Computed values

orthorhombic MgScInS4 in Imma, As atom occupying a S lattice site (AsS) (next to 1 In, 2 Mg and 1 Sc), site fraction 1/16 by r2SCAN meta-GGA → theoretical gap between filled and empty levels 0.133 eV
Bi4V2O11 in P-1, W substituting for V, 1 in 4 by HSE06 hybrid DFT → theoretical gap between filled and empty levels 2.439 eV, net spin moment of the cell 1 μB
orthorhombic In2GaP3 in Pmm2, neutral vacant In site (VIn) (site 1 of 3), supercell of 24 atoms by AM05 → theoretical gap between filled and empty levels 0.000 eV
orthorhombic NaAgF4 in Fmmm, K atom occupying a Na lattice site (KNa), site fraction 1/4 by RS-DDH → theoretical gap between filled and empty levels 5.090 eV
tetragonal CuHg2AlSe4 in I-4, In atom occupying a Hg lattice site (InHg) (site 1 of 2), site fraction 1/8 by SCAN+rVV10 → theoretical gap between filled and empty levels 0.000 eV
monoclinic ordered HfSSe0.5Te0.5 in Pm, Nb atom occupying a Hf lattice site (NbHf) (next to 2 S, 2 Se and 2 Te), site fraction 1/8 by HSE03 (remark: doubtful: the moment doesn't fit the electron count, so bands are partly filled on this k-mesh) → theoretical gap between filled and empty levels 0.000 eV, net spin moment of the cell 0.894 μB, largest spin moment on one atom 0.666 μB
alpha-Zn3V2O8, Ca atom occupying a vanadium lattice site (Ca_{V}), site fraction 1/4 by HSE06 hybrid DFT → theoretical gap between filled and empty levels 0.752 eV
tetragonal Mg3BN3 in P4/mmm, Ga atom occupying a B lattice site (GaB), site fraction 1/8 by DD-PBE0 → theoretical gap between filled and empty levels 1.522 eV
KCu2NbSe4 in Pm, Ni substituting for Cu (site 2 of 2), 1 in 8 by r2SCAN meta-GGA → theoretical gap between filled and empty levels 0.580 eV
trigonal ZrTiSnS6 in P3m1, neutral H in an interstitial position (H_{i}), supercell of 36 atoms by HSE06+D3(BJ) → theoretical gap between filled and empty levels 0.000 eV
ferroelectric LiNbO3, neutral F in an interstitial position (F_{i}), supercell of 40 atoms by sX-LDA → theoretical gap between filled and empty levels 3.000 eV, net spin moment of the cell 1 μB, largest spin moment on one atom 0.627 μB
HP2-SiS2 in P21/c, W atom occupying a Si lattice site (WSi) (site 1 of 3), site fraction 1/12 by DFT (PBEsol) → theoretical gap between filled and empty levels 0.372 eV
cubic TiPdPb in F-43m, neutral vacant Pb site (VPb), supercell of 24 atoms by DFT (PBEsol) → theoretical gap between filled and empty levels 0.000 eV
trigonal ordered AlAs0.125Sb0.875 in P3m1, Ge atom occupying an Al lattice site (GeAl) (site 6 of 8), site fraction 1/32 by N12 (remark: doubtful: the moment doesn't fit the electron count, so bands are partly filled on this k-mesh) → theoretical gap between filled and empty levels 0.000 eV
orthorhombic MgVO3 in Cmcm, Sb atom occupying a Mg lattice site (Sb_{Mg}), Sb doping level: 25% by HSE12 → theoretical gap between filled and empty levels 3.551 eV, net spin moment of the cell 5 μB, largest spin moment on one atom 1.805 μB
tetragonal ordered HgGe0.5Si0.5As2 in I-4, Ga atom occupying a Hg lattice site (GaHg) (site 1 of 2), site fraction 1/8 by HSE06 hybrid DFT → theoretical gap between filled and empty levels 0.000 eV
tetragonal ZnTiN2 in I-42d, neutral vacant Ti site (VTi), supercell of 40 atoms by DD-RSH-CAM → theoretical gap between filled and empty levels 1.837 eV, net spin moment of the cell 4 μB, largest spin moment on one atom 0.695 μB
chalcopyrite CuInSe2 in I-42d by rev-vdW-DF2 → theoretical gap between filled and empty levels 0.000 eV
Bi3SbSe3Te3 in Cm, Sn substituting for Bi (site 1 of 3), 1 in 12 by rVV10 → theoretical gap between filled and empty levels 0.000 eV
ZrSe3 in P21/m, Si substituting for Se (site 2 of 3), 1 in 24 by HSE06 hybrid DFT → theoretical gap between filled and empty levels 0.000 eV
TiZrTaSe6, Co atom occupying a Ti lattice site (CoTi) in a sheet, site fraction 1/4 by DFT-LDA → theoretical gap between filled and empty levels 0.000 eV
tetragonal ordered Cd0.25Hg0.5Zn0.25S in I-42m, Sb atom occupying a S lattice site (SbS), site fraction 1/16 by HSE06 hybrid DFT → theoretical gap between filled and empty levels 0.000 eV, largest spin moment on one atom 0.382 μB
FeSi-type ruthenium monosilicide in P2_13, chlorine atom occupying a ruthenium lattice site, substituted fraction x = 1/16 by DFT-LDA → theoretical gap between filled and empty levels 0.000 eV
CaCuPtO4 in Imma by PBEsol+SOC → theoretical gap between filled and empty levels 0.052 eV